r2SCAN gives EuEr2S4 (Pnma) an electrons per atom (filled shells, Eu 5d) of 1.3, an electrons per atom (filled shells, Eu 4f) of 6.9, a band centre from the valence band top (filled shells, Eu 4f) of -0.08 eV, an electrons per atom (filled shells, Er 5d) of 1.8, an electrons per atom (filled shells, S 3p) of 4.7 and a band centre from the valence band top (filled shells, S 3p) of -3.84 eV.